Computed values

PBEsol predicts that a (100) slab of NiTiGe2 (Pmn21) (film thickness 7.7 Å) has a surface formation energy of 1.3 J/m².